Computed values

We ran r2SCAN on half-Heusler MgAuSn (F-43m, cubic) and found that its phonon-limited resistivity at 300 K along the most conductive direction (r2SCAN) is 7.43 μΩ cm, its r2SCAN electrical resistivity anisotropy ratio (max/min) is 1.00, its phonon-limited resistivity at 77 K from the Ziman formula (r2SCAN) is 1.34 μΩ cm, its r2SCAN relative temperature coefficient of the electron-phonon resistivity, d(ln ρ)/dT, at 300 K is 0.354 % per K, its electron transport lifetime τtr at 300 K (Drude model, r2SCAN) is 14.3 fs and its ħω_p (r²SCAN) is 6.79 eV. When TiVOs6B16 (P-6m2, hexagonal) is calculated with r2SCAN, the phonon-limited resistivity at 300 K along the most conductive direction (r2SCAN) is 5.66 μΩ cm, the r2SCAN electrical resistivity anisotropy ratio (max/min) is 7.86, the phonon-limited resistivity at 77 K from the Ziman formula (r2SCAN) is 1.13 μΩ cm, the relative temperature coefficient of the electron-phonon resistivity, d(ln ρ)/dT, at 300 K is 0.467 % per K, the electron transport lifetime τtr at 300 K (Drude model, r2SCAN) is 20.6 fs and the ħω_p (r²SCAN) is 4.19 eV. When Sc2B2N (R-3m, rhombohedral) is calculated with r2SCAN, the phonon-limited resistivity at 300 K along the most conductive direction (r2SCAN) is 15.48 μΩ cm, the r2SCAN electrical resistivity anisotropy ratio (max/min) is 1.51, the phonon-limited resistivity at 77 K from the Ziman formula (r2SCAN) is 0.50 μΩ cm, the r2SCAN relative temperature coefficient of the electron-phonon resistivity, d(ln ρ)/dT, at 300 K is 0.537 % per K, the electron transport lifetime τtr at 300 K (Drude model, r2SCAN) is 18.9 fs and the ħω_p (r²SCAN) is 3.85 eV. We ran r2SCAN on V2Mo3H (I-4m2, tetragonal) and found that its phonon-limited resistivity at 300 K along the most conductive direction (r2SCAN) is 8.87 μΩ cm, its r2SCAN electrical resistivity anisotropy ratio (max/min) is 2.15, its phonon-limited resistivity at 77 K from the Ziman formula (r2SCAN) is 1.01 μΩ cm, its r2SCAN relative temperature coefficient of the electron-phonon resistivity, d(ln ρ)/dT, at 300 K is 0.394 % per K, its electron transport lifetime τtr at 300 K (Drude model, r2SCAN) is 18.6 fs and its ħω_p (r²SCAN) is 4.94 eV. When Li8Hg2Sn (R-3m) is calculated with r2SCAN, the phonon-limited resistivity at 300 K along the most conductive direction (r2SCAN) is 26.62 μΩ cm and the phonon-limited mass resistivity at 300 K is 149.6 μΩ cm g/cm³. When Zr3B4S (R-3m, rhombohedral) is calculated with r2SCAN, the phonon-limited resistivity at 300 K along the most conductive direction (r2SCAN) is 10.28 μΩ cm. When MgHf5N6 (C2/m, monoclinic) is calculated with r2SCAN, the phonon-limited resistivity at 300 K along the most conductive direction (r2SCAN) is 17.98 μΩ cm. We ran r2SCAN on DyScSb2 (R-3m, rhombohedral) and found that its phonon-limited resistivity at 300 K along the most conductive direction (r2SCAN) is 18.84 μΩ cm, its r2SCAN electrical resistivity anisotropy ratio (max/min) is 1.02, its resistivity due to phonon scattering at 77 K, calculated with Ziman's formula is 2.95 μΩ cm, its r2SCAN relative temperature coefficient of the electron-phonon resistivity, d(ln ρ)/dT, at 300 K is 0.362 % per K, its electron transport lifetime τtr at 300 K (Drude model, r2SCAN) is 40.7 fs and its ħω_p (r²SCAN) is 2.51 eV. When CaC6 (P6/mmm) is calculated with r2SCAN, the phonon-limited resistivity at 300 K along the most conductive direction (r2SCAN) is 17.91 μΩ cm, the r2SCAN electrical resistivity anisotropy ratio (max/min) is 5.03, the phonon-limited resistivity at 77 K from the Ziman formula (r2SCAN) is 3.59 μΩ cm, the r2SCAN relative temperature coefficient of the electron-phonon resistivity, d(ln ρ)/dT, at 300 K is 0.421 % per K, the electron transport lifetime τtr at 300 K (Drude model, r2SCAN) is 5.3 fs and the ħω_p (r²SCAN) is 6.13 eV. We ran r2SCAN on ScV2MoC3H (R3m, rhombohedral) and found that its phonon-limited resistivity at 300 K along the most conductive direction (r2SCAN) is 80.65 μΩ cm, its r2SCAN electrical resistivity anisotropy ratio (max/min) is 1.25, its phonon-limited resistivity at 77 K from the Ziman formula (r2SCAN) is 6.13 μΩ cm, its r2SCAN relative temperature coefficient of the electron-phonon resistivity, d(ln ρ)/dT, at 300 K is 0.494 % per K, its electron transport lifetime τtr at 300 K (Drude model, r2SCAN) is 7.8 fs and its ħω_p (r²SCAN) is 2.70 eV. We ran r2SCAN on YCuZn4 (P-6m2, hexagonal) and found that its phonon-limited resistivity at 300 K along the most conductive direction (r2SCAN) is 12.51 μΩ cm, its r2SCAN electrical resistivity anisotropy ratio (max/min) is 1.47, its phonon-limited resistivity at 77 K from the Ziman formula (r2SCAN) is 2.87 μΩ cm, its r2SCAN relative temperature coefficient of the electron-phonon resistivity, d(ln ρ)/dT, at 300 K is 0.353 % per K, its electron transport lifetime τtr at 300 K (Drude model, r2SCAN) is 10.6 fs and its ħω_p (r²SCAN) is 5.38 eV. When ZrNb2C3 (P-3m1, trigonal) is calculated with r2SCAN, the phonon-limited resistivity at 300 K along the most conductive direction (r2SCAN) is 40.74 μΩ cm, the r2SCAN electrical resistivity anisotropy ratio (max/min) is 1.21, the phonon-limited resistivity at 77 K from the Ziman formula (r2SCAN) is 5.49 μΩ cm, the r2SCAN relative temperature coefficient of the electron-phonon resistivity, d(ln ρ)/dT, at 300 K is 0.409 % per K, the electron transport lifetime τtr at 300 K (Drude model, r2SCAN) is 5.1 fs and the ħω_p (r²SCAN) is 4.70 eV. When ScTi5N6 (C2/m, monoclinic) is calculated with r2SCAN, the phonon-limited resistivity at 300 K along the most conductive direction (r2SCAN) is 21.33 μΩ cm. We ran r2SCAN on NaCo2As2 (I4/mmm, tetragonal) and found that its phonon-limited resistivity at 300 K along the most conductive direction (r2SCAN) is 26.00 μΩ cm, its r2SCAN electrical resistivity anisotropy ratio (max/min) is 2.62, its phonon-limited resistivity at 77 K from the Ziman formula (r2SCAN) is 5.52 μΩ cm, its r2SCAN relative temperature coefficient of the electron-phonon resistivity, d(ln ρ)/dT, at 300 K is 0.360 % per K, its Drude relaxation time at 300 K is 13.0 fs and its ħω_p (r²SCAN) is 3.39 eV. We ran r2SCAN on Pr4Zn3Si5 (P-6m2, hexagonal) and found that its phonon-limited resistivity at 300 K along the most conductive direction (r2SCAN) is 40.33 μΩ cm, its r2SCAN electrical resistivity anisotropy ratio (max/min) is 1.02, its phonon-limited resistivity at 77 K from the Ziman formula (r2SCAN) is 6.40 μΩ cm, its r2SCAN relative temperature coefficient of the electron-phonon resistivity, d(ln ρ)/dT, at 300 K is 0.366 % per K, its Drude relaxation time at 300 K is 12.2 fs and its ħω_p (r²SCAN) is 3.13 eV. We ran r2SCAN on TaPd4 (I4/m, tetragonal) and found that its phonon-limited resistivity at 300 K along the most conductive direction (r2SCAN) is 32.52 μΩ cm, its r2SCAN electrical resistivity anisotropy ratio (max/min) is 1.06, its phonon-limited resistivity at 77 K from the Ziman formula (r2SCAN) is 5.85 μΩ cm, its r2SCAN relative temperature coefficient of the electron-phonon resistivity, d(ln ρ)/dT, at 300 K is 0.355 % per K, its electron transport lifetime τtr at 300 K (Drude model, r2SCAN) is 11.2 fs and its ħω_p (r²SCAN) is 3.59 eV. We ran r2SCAN on LiCuSb (F-43m, cubic) and found that its phonon-limited resistivity at 300 K along the most conductive direction (r2SCAN) is 8.20 μΩ cm, its r2SCAN electrical resistivity anisotropy ratio (max/min) is 1.00, its phonon-limited resistivity at 77 K from the Ziman formula (r2SCAN) is 1.28 μΩ cm, its r2SCAN relative temperature coefficient of the electron-phonon resistivity, d(ln ρ)/dT, at 300 K is 0.367 % per K, its electron transport lifetime τtr at 300 K (Drude model, r2SCAN) is 13.4 fs and its ħω_p (r²SCAN) is 6.68 eV. We ran r2SCAN on CaScAu2 (Fm-3m, cubic) and found that its phonon-limited resistivity at 300 K along the most conductive direction (r2SCAN) is 17.24 μΩ cm, its r2SCAN electrical resistivity anisotropy ratio (max/min) is 1.00, its phonon-limited resistivity at 77 K from the Ziman formula (r2SCAN) is 3.80 μΩ cm, its r2SCAN relative temperature coefficient of the electron-phonon resistivity, d(ln ρ)/dT, at 300 K is 0.343 % per K, its electron transport lifetime τtr at 300 K (Drude model, r2SCAN) is 7.2 fs and its ħω_p (r²SCAN) is 6.29 eV. We ran r2SCAN on HfTaC2 (R-3m, rhombohedral) and found that its phonon-limited resistivity at 300 K along the most conductive direction (r2SCAN) is 15.41 μΩ cm, its r2SCAN electrical resistivity anisotropy ratio (max/min) is 1.11, its phonon-limited resistivity at 77 K from the Ziman formula (r2SCAN) is 2.05 μΩ cm, its r2SCAN relative temperature coefficient of the electron-phonon resistivity, d(ln ρ)/dT, at 300 K is 0.439 % per K, its electron transport lifetime τtr at 300 K (Drude model, r2SCAN) is 7.1 fs and its ħω_p (r²SCAN) is 6.45 eV. When LiHfCdB3 (P-3m1, trigonal) is calculated with r2SCAN, the phonon-limited resistivity at 300 K along the most conductive direction (r2SCAN) is 14.27 μΩ cm, the r2SCAN electrical resistivity anisotropy ratio (max/min) is 6.80, the phonon-limited resistivity at 77 K from the Ziman formula (r2SCAN) is 3.96 μΩ cm, the r2SCAN relative temperature coefficient of the electron-phonon resistivity, d(ln ρ)/dT, at 300 K is 0.375 % per K, the Drude relaxation time at 300 K is 10.9 fs and the ħω_p (r²SCAN) is 4.74 eV. When Ca2Cu9Au (Pmmm, orthorhombic) is calculated with r2SCAN, the phonon-limited resistivity at 300 K along the most conductive direction (r2SCAN) is 4.90 μΩ cm, the r2SCAN electrical resistivity anisotropy ratio (max/min) is 1.77, the phonon-limited resistivity at 77 K from the Ziman formula (r2SCAN) is 1.17 μΩ cm, the r2SCAN relative temperature coefficient of the electron-phonon resistivity, d(ln ρ)/dT, at 300 K is 0.356 % per K, the electron transport lifetime τtr at 300 K (Drude model, r2SCAN) is 18.6 fs and the ħω_p (r²SCAN) is 6.23 eV. When NaCl-type TbAs is calculated with r2SCAN, the phonon-limited resistivity at 300 K along the most conductive direction (r2SCAN) is 31.97 μΩ cm, the r2SCAN electrical resistivity anisotropy ratio (max/min) is 1.00, the phonon-limited resistivity at 77 K from the Ziman formula (r2SCAN) is 4.42 μΩ cm, the r2SCAN relative temperature coefficient of the electron-phonon resistivity, d(ln ρ)/dT, at 300 K is 0.366 % per K, the electron transport lifetime τtr at 300 K (Drude model, r2SCAN) is 37.8 fs and the ħω_p (r²SCAN) is 2.01 eV. We ran r2SCAN on KWMo2Te3 (P21/m) and found that its phonon-limited resistivity at 300 K along the most conductive direction (r2SCAN) is 87.15 μΩ cm, its r2SCAN electrical resistivity anisotropy ratio (max/min) is 256.32, its phonon-limited resistivity at 77 K from the Ziman formula (r2SCAN) is 42.46 μΩ cm, its r2SCAN relative temperature coefficient of the electron-phonon resistivity, d(ln ρ)/dT, at 300 K is 0.359 % per K, its electron transport lifetime τtr at 300 K (Drude model, r2SCAN) is 7.7 fs and its ħω_p (r²SCAN) is 1.59 eV. When Na2Ta3S6 (P-62m, hexagonal) is calculated with r2SCAN, the phonon-limited resistivity at 300 K along the most conductive direction (r2SCAN) is 72.55 μΩ cm, the r2SCAN electrical resistivity anisotropy ratio (max/min) is 3.62, the phonon-limited resistivity at 77 K from the Ziman formula (r2SCAN) is 14.95 μΩ cm, the r2SCAN relative temperature coefficient of the electron-phonon resistivity, d(ln ρ)/dT, at 300 K is 0.371 % per K, the electron transport lifetime τtr at 300 K (Drude model, r2SCAN) is 9.7 fs and the ħω_p (r²SCAN) is 2.29 eV. When ScMg3B8 (P6/mmm, hexagonal) is calculated with r2SCAN, the phonon-limited resistivity at 300 K along the most conductive direction (r2SCAN) is 9.01 μΩ cm, the r2SCAN electrical resistivity anisotropy ratio (max/min) is 3.44, the phonon-limited resistivity at 77 K from the Ziman formula (r2SCAN) is 0.22 μΩ cm, the relative temperature coefficient of the electron-phonon resistivity, d(ln ρ)/dT, at 300 K is 0.604 % per K, the electron transport lifetime τtr at 300 K (Drude model, r2SCAN) is 14.8 fs and the ħω_p (r²SCAN) is 5.29 eV. When Ni3PtZn4 (I4/mmm) is calculated with r2SCAN, the phonon-limited resistivity at 300 K along the most conductive direction (r2SCAN) is 2.85 μΩ cm, the r2SCAN electrical resistivity anisotropy ratio (max/min) is 1.96, the phonon-limited resistivity at 77 K from the Ziman formula (r2SCAN) is 0.72 μΩ cm, the r2SCAN relative temperature coefficient of the electron-phonon resistivity, d(ln ρ)/dT, at 300 K is 0.356 % per K, the Drude relaxation time at 300 K is 28.8 fs and the ħω_p (r²SCAN) is 6.33 eV. We ran r2SCAN on DyMgPdAg (F-43m, cubic) and found that its phonon-limited resistivity at 300 K along the most conductive direction (r2SCAN) is 20.94 μΩ cm, its r2SCAN electrical resistivity anisotropy ratio (max/min) is 1.00, its phonon-limited resistivity at 77 K from the Ziman formula (r2SCAN) is 4.71 μΩ cm, its r2SCAN relative temperature coefficient of the electron-phonon resistivity, d(ln ρ)/dT, at 300 K is 0.341 % per K, its electron transport lifetime τtr at 300 K (Drude model, r2SCAN) is 6.1 fs and its ħω_p (r²SCAN) is 6.17 eV. When SmMg3Bi (P4/nmm) is calculated with r2SCAN, the phonon-limited resistivity at 300 K along the most conductive direction (r2SCAN) is 21.89 μΩ cm, the r2SCAN electrical resistivity anisotropy ratio (max/min) is 3.54, the phonon-limited resistivity at 77 K from the Ziman formula (r2SCAN) is 5.30 μΩ cm, the r2SCAN relative temperature coefficient of the electron-phonon resistivity, d(ln ρ)/dT, at 300 K is 0.354 % per K, the electron transport lifetime τtr at 300 K (Drude model, r2SCAN) is 9.6 fs and the ħω_p (r²SCAN) is 4.21 eV. We ran r2SCAN on DyLuIrAu (F-43m, cubic) and found that its phonon-limited resistivity at 300 K along the most conductive direction (r2SCAN) is 12.27 μΩ cm, its r2SCAN electrical resistivity anisotropy ratio (max/min) is 1.00, its phonon-limited resistivity at 77 K from the Ziman formula (r2SCAN) is 2.76 μΩ cm, its r2SCAN relative temperature coefficient of the electron-phonon resistivity, d(ln ρ)/dT, at 300 K is 0.340 % per K, its electron transport lifetime τtr at 300 K (Drude model, r2SCAN) is 11.0 fs and its ħω_p (r²SCAN) is 6.01 eV. We ran r2SCAN on V6ON5 (P-62m, hexagonal) and found that its phonon-limited resistivity at 300 K along the most conductive direction (r2SCAN) is 11.21 μΩ cm, its r2SCAN electrical resistivity anisotropy ratio (max/min) is 1.06, its phonon-limited resistivity at 77 K from the Ziman formula (r2SCAN) is 0.31 μΩ cm, its r2SCAN relative temperature coefficient of the electron-phonon resistivity, d(ln ρ)/dT, at 300 K is 0.511 % per K, its electron transport lifetime τtr at 300 K (Drude model, r2SCAN) is 57.6 fs and its ħω_p (r²SCAN) is 2.70 eV. We ran r2SCAN on ScHfInN (P-6m2, hexagonal) and found that its phonon-limited resistivity at 300 K along the most conductive direction (r2SCAN) is 9.45 μΩ cm, its r2SCAN electrical resistivity anisotropy ratio (max/min) is 13.84, its phonon-limited resistivity at 77 K from the Ziman formula (r2SCAN) is 1.80 μΩ cm, its r2SCAN relative temperature coefficient of the electron-phonon resistivity, d(ln ρ)/dT, at 300 K is 0.399 % per K, its electron transport lifetime τtr at 300 K (Drude model, r2SCAN) is 22.4 fs and its ħω_p (r²SCAN) is 3.99 eV. When rocksalt SmBi is calculated with r2SCAN, the phonon-limited resistivity at 300 K along the most conductive direction (r2SCAN) is 25.80 μΩ cm, the r2SCAN electrical resistivity anisotropy ratio (max/min) is 1.00, the phonon-limited resistivity at 77 K from the Ziman formula (r2SCAN) is 5.03 μΩ cm, the r2SCAN relative temperature coefficient of the electron-phonon resistivity, d(ln ρ)/dT, at 300 K is 0.347 % per K, the electron transport lifetime τtr at 300 K (Drude model, r2SCAN) is 37.7 fs and the ħω_p (r²SCAN) is 2.24 eV.